DFT results

- PbSn3O8 (space group P2), wavelength: 355, thickness: 2000, diameter: 50, bias: 3, gap: HSE06, bands: semilocal: HSE06, with r2SCAN's spin-orbit correction calculated photodiode band gap 2.27 eV
- TlMg₂SbO₆ (space group R3, #146), wavelength: 266, thickness: 1000, diameter: 30, bias: 2, gap: HSE06, bands: semilocal, shift: 0.76: HSE06, with r2SCAN's spin-orbit correction and a shift set by hand (remark: with an input set by hand) calculated photodiode band gap 3.91 eV